Formula  Space group  Method  Average DOS within approximately ±0.4 eV of the Fermi level [states/eV per atom]
Nb2InSn3  Fdd2  r²SCAN  0.464